Simulation summary

DFT-PBE predicts that the ordered Mg$_{0.5}$Zn$_{0.5}$O(11$\bar{2}$0) surface (space group R$\bar{3}$m) (6.1 Å film) has an ionization energy of 4.93 eV.

HSE06@PBE gives the ordered GaAs$_{0.8}$Sb$_{0.2}$(010) surface (space group Cm) (8.2 Å film) an ionization energy of 5.21 eV.

DFT-PBE gives an ultrathin sheet of ordered W$_{0.5}$Mo$_{0.5}$SSe (remark: doubtful) an ionization energy of 5.91 eV.

HSEsol gives an ultrathin sheet of Al$_6$SSe$_3$Te$_2$ (remark: doubtful) an ionization energy of 6.16 eV.